{"compound": "substitutional C at the Si site near the interface between SiO2 and the polar faces of 4H-SiC", "system": "interface 2: SiO2 on C-face 4H-SiC(000-1), depth in SiC: 3.8 Å, nearest neighbors of site: 4 C", "method": "HSE", "remark": "one site in one model; one charge is only metastable; its depth differs with its charge; this method missed its lab check", "trap energy ET − EV for the +1/0 transition, with EV of 4H-SiC [eV]": -0.30, "+1/0 transition level below the CBM of 4H-SiC [eV]": 3.44, "E(+1/0) − EV, with EV of amorphous SiO2 [eV]": 2.10, "Ec − E(+1/0), amorphous SiO2 [eV]": 5.37}
{"compound": "a Si dangling bond (backed by three C) with N in place of the Si near the interface of Al2O3 on 4H-SiC(0001)", "system": "0.9 Å into the 4H-SiC from interface 1, the Si face, (0001), of 4H-SiC against Al2O3", "method": "TASK", "remark": "one site in one model; a metastable level in HSE06; the same calculation in HSE06 missed its lab check", "trap energy ET − EV for the 0/-1 transition, with EV of 4H-SiC [eV]": 2.52, "trap energy ET − EV for the -1/-2 transition, with EV of 4H-SiC [eV]": 2.59}